Calculated properties

DFT-PBE gives Ni2Mo2W [C2/m] (-2% uniaxial strain along [100]) an average volume per atom of 13.8 Å³/atom.

DFT-PBE gives cubic perovskite CdCsF3 [Pm-3m] (+3.6% uniaxial strain along [001]) an average volume per atom of 19.2 Å³/atom.

DFT-PBE gives WC-type MoN [P-6m2] a DOS near E_F (about ±0.2 eV) of 0.527 states/eV per atom and a ⟨v_F⟩ of 6.472 10⁵ m/s.

DFT-PBE predicts that SiWO5 [I4mm] (remark: doubtful) has an electron band mass of 1.10 m0.